Computed values

* splitting of chemisorbed SiF₂CH₃ into adsorbed SiFCH₃ and a fluorine adatom on Si-terminated MoSi₂(112) with the tetragonal structure: r²SCAN+rVV10//rev-vdW-DF2 (remark: not checked against measurements) ΔE_rxn (species adsorbed separately) -0.16 eV
* amorphous indium gallium zinc oxide with an atomic ratio of In:Ga:Zn = 2:1:3, Zn atom (bonded to 5 O; 3.90 Å from the defect) at interstitial H (charge -1; as H on metal; nearest metals Zn at 1.6 Å, Zn at 1.7 Å, In at 2.9 Å, In at 3.1 Å and Zn at 3.3 Å): r2SCAN (remark: not checked against measurements; a learned potential made the glass; usually not the lowest form at this charge; without the cell's charged background, about 0.2 eV higher per unit of positive charge; with the core hole its sign may differ) Zn 1s binding energy shift in the initial-state approximation, relative to the Zn mean in the pristine film -0.85 eV, Zn 1s binding energy shift in the initial-state approximation, relative to the same atom without the defect -0.02 eV
* bare AlN(10-10), surface Al atom (bonded to 3 N, and to C of the adsorbate; 0.1 Å below the adsorbate-free surface's top heavy atom) beside the adsorbed product of the step SiMe3(NMe2) → SiMe3* + NMe2*, coverage 1.08 per nm²: r²SCAN on r²SCAN+rVV10 geometries (remark: the product may have lower forms) atoms-in-molecules (AIM) charge on Al in the ground state 2.39 e, QTAIM charge of Al in the presence of the core hole, including the hole's charge 2.64 e
* beta-brass (ZnCu) (Pm3̄m): RPBE unit-cell edge length a 3.001 angstrom; vs experiment: a = 2.945 Å (CsCl type)
* hydrogenated amorphous silicon nitride (a-SiN:H, 20 at.% H, Si₄₄N₆₂H₂₆ supercell), reaction Si-H + H2O → Si-OH + H2 of one molecule with one Si-H bond, one representative site, reacting bond 1.48 Å, attacked Si coordinated by H (1.48 Å) and 3 N (1.74, 1.75, 1.78 Å), leaving H by 1 Si: transition-state theory on r²SCAN+rVV10 (remark: not checked against measurements; the glass is a bond-switching model; no tunnelling or back reaction) log10 of the pre-exponential factor in s⁻¹ at 900 °C, including the zero-point contribution 12.8
* Ru(0001), with a full layer of H in fcc hollows, Ti atom (in C8H25N4Ti, which has no bond to the surface; bonded to 4 N) of reacted Ti(NMe2)4 (turned into C8H25N4Ti (with H from the slab, with no bond to the surface)), coverage 0.99 per nm²: RPBE ΔSCF on r²SCAN+rVV10 geometries (remark: not checked against measurements; other products may be lower; a charge-transfer final state, so the main line may lie higher; less sure for a transition metal in a compound) core-level Ti 2p3/2 binding-energy shift (relative to Ti bonded to 4 N in gaseous Ti(NMe2)4, after adding the adsorbate-free surface's work function) -0.04 eV
* reaction Al(hfac)Cl2* → Al(hfac)Cl* + Cl* on Al-terminated θ-CuAl2(001), hfac: hexafluoroacetylacetonate: rev-vdW-DF2 (remark: this method puts whole depositions too far uphill) ΔE_rxn (species adsorbed separately) -0.17 eV
* Pca2₁ HfO₂ with 6.25% Ca on cation sites, compensated by vacancies on 3.12% of O sites, biaxially strained (0%) (111) film, one Hf₃₀Ca₂O₆₂ special quasi-random supercell, monodomain state, direction 1 the long axis and direction 3 the polar axis, with P measured from fluorite: LDA (remark: not checked against measurements) piezoelectric constant e33 -1.20 C/m2, piezoelectric constant e31 -0.79 C/m2, piezoelectric constant e32 -1.32 C/m2, piezoelectric constant e15 -0.08 C/m2, piezoelectric constant e24 0.61 C/m2
* 5-layer stack of MoS2 in AbA BcB CbC BcB CbC stacking, bottom-up stacking notation, uppercase anions: LDA (remark: not checked against measurements) atom-averaged electrostatic potential of layer 2 minus that of layer 1 (counting from the bottom) -68.6 mV, atom-averaged electrostatic potential of layer 3 minus that of layer 2 (counting from the bottom) -2.6 mV, atom-averaged electrostatic potential of layer 4 minus that of layer 3 (counting from the bottom) 0.0 mV, atom-averaged electrostatic potential of layer 5 minus that of layer 4 (counting from the bottom) -12.9 mV
* BaTiO₃ crystallized in a perovskite lattice, (111) film, -2% epitaxial strain, R3m structure: PBEsol (remark: not checked against measurements) softest optical mode frequency at Γ (20 atoms per cell, LO-TO splitting not included) 105 cm^-1, highest optical phonon frequency at q = 0 (20-atom cell, no non-analytical correction) 788 cm^-1
* α-cristobalite SiO₂(101) slab with single (Q3) silanols at a coverage of 4.9 nm⁻², surface O atom (bonded to Si, and to Hf of the adsorbate; 0.3 Å below the adsorbate-free surface's top heavy atom) beside the adsorbed product of the step O-HfBr3* + H2S → O-HfBr2(SH)* + HBr (earlier: HfBr4 binds at O-H and loses Br as HBr), 0.61 nm⁻² coverage: r²SCAN+rVV10 (remark: the product may have lower forms) bond distance R(O–Si) 1.62 angstrom, oxygen–hafnium bond distance to the adsorbate 1.92 angstrom
* AlAs (aluminum arsenide), F substituting for As, charge state 0, off-center F resembling a vacancy-interstitial pair, defect density 1e20 cm⁻³: r²SCAN + T-matrix and Boltzmann transport (remark: this method missed its lab check) lattice thermal conductivity κL at room temperature in the mass-only approximation for defect scattering 60.9 W m⁻¹ K⁻¹, κ_lat at room temperature with the defect modeled as a pure force-constant perturbation 27.5 W m⁻¹ K⁻¹
* sapphire (alumina), interstitial Pd, using elemental reference phases for the atomic chemical potentials: rev-vdW-DF2 with HSE06 band edges (remark: a lower state may be missing; not checked against measurements) E_form (EF at midgap) 9.50 eV, energetically most favorable charge state, Fermi level halfway between VBM and CBM 0.00 e
* gas-phase oxidative addition WCp2 + SiH2Cl2 → WH(SiHCl2)Cp2: ωB97M-V//ωB97X-D3(BJ) (remark: this method missed its lab check on activation energies; part of the path wasn't followed, so the barrier may be higher; strong spin-orbit coupling is left out) TS enthalpy relative to isolated reactants (triplet surface, T = 298 K) 1.5 kJ/mol
* the aqueous cleavage of the Si-N bond of Si(CH3)(OH)2-NHSiH3 (a cluster model of SiCN) by HF, 3 further explicit waters, etchant at 1 mol/L, associative path: ωB97M-V/C-PCM//B3LYP-D4 (remark: this method missed its lab check; ωB97M-V's Si-N barriers are far below those from measured etch rates) ΔG‡(25 °C, largest rise from reactants or any earlier minimum) 57.6 kJ/mol, log10 of the reaction rate per bond in 1/s from the Eyring equation at 25 °C with 1 M etchant 2.7
* extra Li in BPSG doped at 3 B and 2 P per 14 Si, EF at midgap: r2SCAN (remark: not checked against measurements; the glass is a bond-switching model) energetically favoured charge state 1 e
* amorphous Ga-Zn-O with Ga:Zn = 1:5, O atom (bonded to 3 Zn; 3.25 Å from the defect) at interstitial H (charge -1; as H on metal; nearest metals Zn at 1.6 Å, Zn at 1.7 Å, Zn at 2.2 Å, Zn at 2.8 Å and Zn at 3.2 Å): HSE06 on r²SCAN geometries (remark: such values missed their lab check; a learned potential made the glass; usually not the lowest form at this charge; includes a lasting rearrangement of the glass) ¹⁷O quadrupolar coupling constant C_Q 3.10 MHz
* Si (silicon), substitutional Mn, charge 0, spin 3/2, about C3v symmetry, nucleus: Mn with 4 Si at 2.42 to 2.48 Å, part of the defect and with the most spin: HSE06 (remark: not checked against measurements; may be spin-contaminated; rough, as it's sensitive to the k-mesh) e²Qq/h (⁵⁵Mn) -72.4 MHz, quadrupolar asymmetry parameter ηQ 0.00
* amorphous In-Ga-Zn oxide (In:Ga:Zn = 4:1:1), O atom (bonded to 2 In and 1 Ga; 1.80 Å from the defect) at interstitial H (charge +1; as a hydroxyl; nearest metals Zn at 2.5 Å, In at 2.6 Å, Ga at 2.6 Å, In at 2.7 Å and In at 3.0 Å): r2SCAN (remark: not checked against measurements; a learned potential made the glass; without the cell's charged background, about 0.2 eV higher per unit of positive charge; with the core hole its sign may differ) O 1s binding energy shift in the initial-state approximation, relative to the O mean in the pristine film -0.24 eV, O 1s binding energy shift in the initial-state approximation, relative to the same atom without the defect -0.26 eV
* *BNB → *BN + *B over Ir(111): RPBE//rev-vdW-DF2 (remark: not checked against measurements) ΔE_rxn (species adsorbed separately) 1.03 eV
* amorphous In-Ga-O with In:Ga = 2:1, O atom (bonded to 2 In and 1 Ga; 3.74 Å from the defect) at an O vacancy (charge +2; the missing O was bonded to 1 In and 2 Ga; nearest metals Ga at 2.3 Å, Ga at 2.4 Å, In at 2.4 Å, Ga at 3.1 Å and Ga at 3.1 Å): HSE06 on r²SCAN geometries (remark: such values missed their lab check; a learned potential made the glass; the structure isn't a minimum in HSE06; includes a lasting rearrangement of the glass) ¹⁷O quadrupolar coupling constant C_Q 3.24 MHz
* amorphous In-Ga-Zn oxide (In:Ga:Zn = 1:2:1), O atom (bonded to 1 In and 3 Zn; 3.19 Å from the defect) at an O vacancy holding one H (charge +1; as H on metal; the missing O was bonded to 1 In, 1 Ga and 1 Zn; nearest metals Ga at 1.7 Å, Zn at 1.9 Å, In at 2.9 Å, Zn at 3.5 Å and Ga at 3.5 Å): LAK on r²SCAN geometries (remark: such values missed their lab check; a learned potential made the glass; includes a lasting rearrangement of the glass) ¹⁷O quadrupolar coupling constant C_Q -1.67 MHz
* second transition state for Si–Ge bond cleavage by aqueous F⁻ in the SiGe cluster model SiH₂(OH)-Ge(SiH₃)₃, 3 further explicit waters, etchant at 1 mol/L, associative path; at this point: Si-Ge breaks: ωB97M-V/SMD//B3LYP-D4 Wiberg bond index (WBI) for the Si-Ge bond to the departing group 0.66, IAO partial charge of the central Si 1.15 e, leaving Ge atom charge (IAO) -0.40 e
* InGaZnO₄ (amorphous, low density, 4.75 g/cm³), O atom (bonded to 1 In and 3 Zn at 1.93 to 2.19 Å), defect-free, melt-quenched sample 3: r2SCAN (remark: such values missed their lab check; a learned potential made the glass) ¹⁷O quadrupolar coupling constant C_Q -2.67 MHz, ηQ 0.84
* splitting of surface-bound CH₃C(CH₃)CH₃ into surface-bound CH₃C(CH₂)CH₃ and one hydrogen adatom on the (001) face of beta-Mo₂N terminated by molybdenum and nitrogen: RPBE//rev-vdW-DF2 intrinsic activation energy of the surface step, from the adsorbed reactant 0.59 eV
* SiMe3(NHSiMe3) adsorbed on bare Ta(110), molecularly adsorbed at 0.81 per nm²: vdW-DF2 (remark: the same calculation in r2SCAN+rVV10 missed its lab check) electronic adsorption energy ΔE_ads, exothermic negative -0.50 eV
* 8-formula-unit CaTiO₃ perovskite supercell with 1 Hf substituted for Ti, stress-free, space group P1, pseudocubic axes a ≤ b ≤ c: r²SCAN+rVV10 (remark: not checked against measurements) lattice parameter along the a axis 3.824 angstrom, b-axis length 3.837 angstrom, unit-cell dimension c 3.840 angstrom, formula unit volume Vfu 56.34 Å3, mean metal–anion–metal bridging angle between octahedra 152.9 deg, maximum lattice angle deviation from 90° 1.1 deg
* TiN(111) capped by 1 ML O in the next-layer N positions, with one in three O bearing H, inhibitor layer of trimethoxy(propyl)silane (bound by Si(nPr)(OMe)3 + H* → SiC5H13O2* + CH4O), 1.62 nm² surface unit cell: RPBE//r²SCAN+rVV10 (remark: r2SCAN+rVV10 missed its lab check on layers' densities and losses) ΔE per molecule added, θ = 0 → 0.6 nm⁻² 0.45 eV, ΔE per molecule added, θ = 0.6 → 1.2 nm⁻² 0.37 eV, ΔE per molecule added, θ = 1.2 → 1.8 nm⁻² 0.88 eV, ΔE per molecule added, θ = 1.8 → 2.5 nm⁻² 2.04 eV
* gaseous Mg(OEt)2, name: diethoxomagnesium: binary-encounter-Bethe (BEB) theory on Hartree-Fock orbitals with an ωB97M-V threshold (remark: not checked against measurements) total electron-impact ionization cross section at the peak 16.9 Å², electron energy at the peak of the ionisation cross section 78 eV
* reaction MoCl₄(g) + 2/3 B₂H₆(g) → Mo(s) + 4/3 BCl₃(g) + 2 H₂(g): rev-vdW-DF2 (remark: this method missed its lab check, putting depositions too far uphill) electronic energy change of the reaction, ΔE -1.39 eV, ΔG_rxn (200 °C, each gas at 1 bar) -2.38 eV, ΔG_rxn (300 °C, each gas at 1 bar) -2.54 eV, ΔG_rxn (400 °C, each gas at 1 bar) -2.70 eV
* the gas-phase reaction Ni(PF3)3 → Ni(PF3)2 + PF3: a collision-limit estimate on ωB97M(2)//PBE0-D3(BJ) (remark: not checked against measurements) log10 of the upper-bound first-order rate constant (s⁻¹) in the high-pressure limit at 200 °C -0.9, log10 of the upper-bound first-order rate constant (s⁻¹) in the high-pressure limit at 300 °C 2.4, log10 of the upper-bound first-order rate constant (s⁻¹) in the high-pressure limit at 400 °C 4.7
* the aqueous reaction SiF3(CH3) + HF → CH4 + SiF4, undissociated molecules at 1 mol/L in pure water, no explicit solvent: ωB97M-V/SMD//B3LYP-D4 (remark: checked against only a few measurements; the continuum hydrates HF too weakly) ΔG at 25 °C -93.1 kJ/mol, electronic reaction energy ΔE -92.0 kJ/mol